monoclinic Ta2VO6 (C2/m, no. 12); TM; largest on-site spin moment: 2.592 μB
In7GaSe7S (Pm), neutral Se vacancy (site 2 of 7), 32-atom cell; HSE06+D3(BJ); computed largest Eg near the Fermi energy: 0.855 eV; computed energy gap between occupied and unoccupied states: 0.855 eV
scandium tribromide, isolated sheet; sX-LDA; E_vac − E_CBM: 3.9 eV
tetragonal Pt8In2P (P4/mmm, no. 123), neutral In antisite on the Pt site (In_Pt) (site 3 of 3), supercell size: 33 atoms; r²SCAN (remark: doubtful: the result may have an error that comes from the set-up or the analysis); average displacement of first-nearest-neighbor atoms away from the defect site: 0.230 Å